Within r2SCAN+rVV10, the reaction Cl* + H* → HCl (ligand's removal by adsorbed hydrogen; following HCl → Cl* + H*) on W(110) clean surface (cell cross-section 1.13 nm² parallel to the surface) is found to have a Bader charge of the reacting Cl atom at the transition state of -0.35 e and a Bader charge of the reacting H atom at the transition state of 0.32 e.
The etch step *CoCl2 + *Cl → CoCl3(g) (the Co is an adatom, and takes Cl from the terrace) on Co(0001) with its terrace covered by 1.2 Cl per nm² (simulation cell with a 0.84 nm² cross-section parallel to the surface) was studied in r2SCAN+rVV10 (remark: the saddle may be that of another motion), where its Bader charge of the reacting Cl atom at the transition state equals -0.57 e.
Within r2SCAN+rVV10, the reaction MoO2Cl2 → MoO2Cl* + Cl* at a full inhibitor layer of methanethiol (bound by MeSH → CH3S* + ½ H2; 7.8 per nm²) on clean Mo(110) surface (cell footprint 1.54 nm²) (remark: an inhibitor lifts off the surface, over an unknown barrier; an unconfirmed saddle; includes a rearrangement of the surface; the inhibitors move aside, over an unknown barrier) is found to have a Bader charge of the reacting Cl atom at the transition state of -0.73 e.
The etch step *TaO + *Cl → TaOCl(g) (the Ta is an adatom, and takes Cl from the terrace) on Ta(110) with its terrace covered by 3.3 Cl per nm² (simulation cell with a 1.23 nm² cross-section parallel to the surface) was studied in r2SCAN+rVV10, where its Bader charge of the reacting Cl atom at the transition state equals -0.76 e.
Within r2SCAN+rVV10, the reaction Mo(CO)6 → Mo(CO)5* + CO on Cl- and NH-capped β-Si3N4(0001) (6.0 and 6.0 sites/nm², respectively) (cell footprint 1.50 nm²) is found to have a Bader charge of the reacting Cl atom at the transition state of -0.80 e, a Bader charge of the reacting Mo atom at the transition state of 1.39 e and a Bader charge of the reacting C atom at the transition state of 1.16 e.
The ligand transfer Cl* + Zn(C2H5)2 → C2H5* + ZnCl(C2H5), which hands C2H5 to a top Cu atom (originally bonded to 4 Cl) on CuCl2(001) (1.67 nm² cell) was studied in r2SCAN+rVV10 (remark: a lower magnetic state may exist), where its Bader charge of the reacting Cl atom at the transition state equals -0.56 e, its Bader charge of the reacting Zn atom at the transition state equals 0.92 e and its Bader charge of the reacting C atom at the transition state equals -0.25 e.
Within r2SCAN+rVV10, the etch step *AgCl + *Cl → AgCl2(g) (the Ag is an adatom, and takes Cl from the terrace) on Ag(111) with 3.5 Cl per nm² on its terrace (1.15 nm² cell) is found to have a Bader charge of the reacting Cl atom at the transition state of -0.55 e.
The reaction SiCl3CH3(g) → SiCl2CH3* + Cl* (dissociative adsorption) at two neighbouring top atoms (bare Si and bare Si) on otherwise H-covered 4H-SiC(0001) (0.98 nm² cell) was studied in r2SCAN+rVV10, where its Bader charge of the reacting Cl atom at the transition state equals -0.79 e.
The reaction (O)2HfCl2* + H2O → (O)2HfCl(OH)* + HCl (co-reactant's ligand exchange; following O-H* + HfCl4 → O-HfCl3* + HCl and then O-H* + O-HfCl3* → (O)2HfCl2* + HCl; the grafted Hf is bonded to two O of the surface) on monoclinic HfO2(-111) with hydroxyl coverages of 2.3 OH/nm² (terminal) and 2.3 OH/nm² (bridging) (cell cross-section 1.31 nm² parallel to the surface) was studied in r2SCAN+rVV10 (remark: the reference surface relaxed to a lower form; the saddle covers only part of the step), where its Bader charge of the reacting Cl atom at the transition state equals -0.71 e, its Bader charge of the reacting O atom at the transition state equals -1.24 e and its Bader charge of the reacting H atom at the transition state equals 0.63 e.
The etch step *RuCl3 + *Cl → RuCl4(g) (the Ru is an adatom, and takes Cl from the terrace) on Ru(0001) with its terrace covered by 6.0 Cl per nm² (simulation cell with a 1.01 nm² cross-section parallel to the surface) was studied in r2SCAN+rVV10, where its Bader charge of the reacting Cl atom at the transition state equals -0.45 e.